First-principles data

An As atom occupying a Si lattice site complexed with a vanadium atom occupying a Si lattice site in 4H-SiC (at the h site of Si and the k site of Si, spin moment 0 μB in charge state +2 and 1 μB in charge state +1) was studied in DFT (r2SCAN) (remark: the pair isn't bound at some charges; such barriers missed their lab check, and real ones can be far lower), where its classical hole capture barrier at charge +1 from the configuration coordinate diagram equals 0.03 eV and its hole capture barrier from Marcus theory (initial charge state +1) equals 0.03 eV.

Within harmonic transition-state theory on r2SCAN+rVV10//rev-vdW-DF2, Ni(PF3)4* → Ni(PF3)3* + PF3* on the Ni/Si-terminated NiSi(010) surface (b < a < c) (remark: the same calculation in rev-vdW-DF2 missed its lab check on barriers; the surface itself rearranges; only an estimate, as no saddle converged) is found to have a log10 of the rate constant of the forward reaction in s⁻¹ at 200 °C of -1.1, a log10 of the rate constant of the forward reaction in s⁻¹ at 300 °C of 1.3, a log10 of the rate constant of the forward reaction in s⁻¹ at 400 °C of 2.9, a lg(k_rev/s⁻¹) at 300 °C, site-normalised, unit coverages of -13.8 and a reactive sticking coefficient at 300 °C (log10) of -11.2.

Within r2SCAN on r2SCAN+rVV10 geometries, the adsorbed product of the step O-H* + O-SiF3* → (O)2SiF2* + HF (earlier: SiF4 binds at O-H and loses F as HF) on amorphous SiO2 with 4.1 OH groups/nm² (adsorbed at an areal density of 0.69/nm²) (remark: one small patch, and a learned potential made the glass; the surface is metastable, as it has a lower form; the product may have lower forms) is found to have an adsorbate-induced vacuum level shift relative to the adsorbate-free surface of 0.28 eV.

Within r2SCAN+rVV10, interstitial K in rhombohedral Bi2Se3 (R-3m) is found to have a nearest-neighbour distance dNN of K (neighbour: Se), charge +1 of 2.95 Å.

Within DFT (r2SCAN), the F-vacancy pair (F_O–V_Ti) in tetragonal TiSrO3 (I4/mcm, no. 140) (charge -3, on the O site with 2 Ti at 1.96 Å and 4 Sr at 2.67 to 2.85 Å, atom: Sr with 1 F at 2.54 Å and 11 O at 2.63 to 3.01 Å, 2.5 Å from the defect) is found to have a net Bader charge on Sr in the ground state of 1.63 e and a change in Sr Bader charge relative to the perfect crystal of 0.00 e.

an O vacancy with added 2 H near the interface of amorphous HfO2 on amorphous SiO2 (model 2) (0.3 Å into the amorphous HfO2 from interface 1) was studied in hybrid DFT (HSE06) (remark: one site in one model; a lower structure may be missing; the passivant doesn't stay bonded at the defect; includes a wider rearrangement of the stack; an unsure charge correction; not checked against measurements), where its binding energy of 2 H atoms relative to separate interstitials 3.9 Å into amorphous SiO2 (positive if bound), Fermi level at the amorphous HfO2 valence-band edge equals -0.16 eV.

Within harmonic transition-state theory on optB88-vdW//rev-vdW-DF2, Si3H8(a) → SiH3SiH2SiH2(a) + H(a) on Si-terminated NbSi2(10-12) predosed to a coverage of 5.2 I atoms/nm² (supercell area of 1.53 nm²) (remark: the same calculation in rev-vdW-DF2 missed its lab check on clean surfaces' barriers; the surface itself rearranges; the layer rearranges into a higher form than its reference, and a lower one may exist; any barrier to entering the layer is left out; no saddle, as the path falls straight to the products) is found to have a log10 of the reactive sticking coefficient at 300 °C, neglecting site blocking by the layer of -1.4.

the reaction Ir(EtCp)(chd)* → Ir(chd)* + (EtCp)* on Ir(111) precovered with 5.0 O per nm² (1.61 nm² cell, chd: 1,3-cyclohexadiene) was studied in harmonic transition-state theory on r2SCAN+rVV10//rev-vdW-DF2 (remark: the same calculation in rev-vdW-DF2 missed its lab check on clean surfaces' barriers; an adsorbed state may be short-lived; DFT didn't follow the whole path; may be too fast, as any rise to the separated fragments isn't counted), where its log10 of the rate constant of the forward reaction in s⁻¹ at 200 °C equals 4.9, its log10 of the rate constant of the forward reaction in s⁻¹ at 300 °C equals 6.1 and its log10 of the rate constant of the forward reaction in s⁻¹ at 400 °C equals 6.9.

Within rev-vdW-DF2//r2SCAN+rVV10, the reaction Zr* + 4 F* + 2 SiI4(g) → Zr vacancy + ZrF2I2(g) + 2 SiFI3(g) at a top Zr atom (originally bonded to 6 F) on amorphous-phase ZrF4 (1.39 nm² supercell) (remark: r2SCAN+rVV10 missed its lab check on which materials etch; one site of one small amorphous model) is found to have a ΔE_rxn per atom removed (overall reaction) of 2.11 eV.

The Al-O pair (Al_Ge–O_i) in diamond-cubic Ge (Fd-3m, no. 227) (ground-state structure at each charge state q) was studied in hybrid DFT (HSE06), where its lowest diagonal component of the elastic dipole tensor in its principal axes, for charge state -1 and a Fermi level at the valence band edge (positive if it swells the crystal) equals 4.0 eV, its intermediate principal value of the elastic dipole tensor (positive = expansive) for charge state -1, Fermi level at the VBM equals 4.1 eV and its largest eigenvalue of the defect force-dipole tensor at charge -1, with the Fermi level at the valence band edge (positive when the defect expands the lattice) equals 14.0 eV.

Within binary-encounter-Bethe (BEB) theory on G0W0 levels//ωB97X-D3(BJ), gaseous As(NH2)2 (name: diamidoarsenic) (remark: not checked against measurements) is found to have a total electron-impact ionization cross section at 50 eV of 9.71 Å², a total electron-impact ionization cross section at 70 eV of 10.0 Å², a total electron-impact ionization cross section at 100 eV of 9.57 Å², a total electron-impact ionization cross section at 200 eV of 7.42 Å², a total electron-impact ionization cross section at 500 eV of 4.27 Å² and a total electron-impact ionization cross section at 1000 eV of 2.57 Å².

the first transition state in the aqueous cleavage of the Si-H bond of Si(OSiH3)(SiH3)2-H (a cluster model of silicon's native oxide) by HF2⁻ with NH4⁺ (3 further explicit waters, etchant at 1 mol/L, its parts already together, associative path; at this point: Si-F forms and 2 H transfers) was studied in B3LYP-D4/C-PCM, where its Si–H(leaving group) distance equals 1.474 Å, its abs(ν_imag) equals 452 cm⁻¹, its Si···F distance for the bond being formed equals 2.571 Å and its bond angle between the attacking and departing groups equals 73 degrees.